First-principles data

Within rev-vdW-DF2, the band of the O-H stretch of hydrogen-bonded OH bonded to Si (2 modes per cell) at the reacting site before the step Hf-O-H* + TiCl4 → Hf-O-TiCl3* + HCl (earlier: HfCl4 binds at O-H and loses Cl as HCl, then H2O replaces the grafted group's Cl with OH, releasing HCl (three times)) on α-cristobalite SiO2(101) with 4.9 single silanols per nm² (1.6 nm² cell) (remark: such values missed their lab check in r2SCAN+rVV10) is found to have an intensity-weighted band centre (harmonic) of 3206 cm-1.